DFT results

r2SCAN+D4 predicts that As2O3 (arsenic trioxide) (Pnma) has a formation energy per atom of -1.06 eV per atom. In the lab, As2O3 (monoclinic (claudetite), P21/c) shows a formation enthalpy of -654.8 kJ/mol (298 K).

r²SCAN gives Zr2BiAs (P63/mmc) a G of 60 GPa and an elastic modulus of 152 GPa.

r²SCAN gives RbDySe2 (R-3m) (remark: 4f moments left out) a net magnetization of 0.00 μB/atom.

GGA-PBE predicts that VP2O7 (P-1) has a formation energy per atom of -1.95 eV per atom.